DFT results

| Compound | Space group | Case | Theory | Result |
|---|---|---|---|---|
| TaNbN₂ | No. 44 | S dopant on a N site (S_N) (next to 4 Nb and 2 Ta), 1 out of 16 | DFT (PBE) | mean density of states in a window of roughly ±0.4 eV centred on EF 0.102 states/eV per atom |
| Zn₂PBr | No. 160 | freestanding sheet, thickness of 2 layers | r2SCAN meta-GGA | EA 3.80 eV |
| AgInCuSn | Pmn21 | (100) surface, 6.2 Å film | r²SCAN+rVV10 | E_vac − EF 4.24 eV |
| α-Ga2O3 | R-3c | (0001) surface, 4.5 Å film | PET-OMat-S (machine-learned potential) | specific surface energy 0.99 J m⁻² |
| Hf₂GeSi₃ | No. 5 | - | r2SCAN meta-GGA | mean density of states in a window of roughly ±0.4 eV centred on EF 0.285 states/eV per atom |
| LaLuCO | No. 160 | - | DFT (PBEsol) | average volume per atom 16.0 Å³/atom |
| Si₃C | No. 31 | - | DFT (PBEsol) | mean density of states in a window of roughly ±0.2 eV centred on EF 0.147 states/eV per atom |
| SnGeSTe | No. 160 | neutral S antisite on the Te site (S_Te), 28-atom supercell, referenced to the pure elements | DFT (PBE) | E_form -0.20 eV |